Computed values

ferroelectric LiTaO3 in R3c / GW (G₀W₀@PBE) / theoretical energy gap 5.4 eV [measured: band gap 4.7 eV]
InGaP2 in Pmc21, 1 + 1 superlattice / GFN1-xTB (tight binding) / cell volume per atom 24 Å3/atom